{"compound": "tetragonal K3NaIr8Zn4Ge8", "space_group": "P4mm, No. 99", "method": "r2SCAN+rVV10", "volume per atom [Å^3/atom]": 19.4}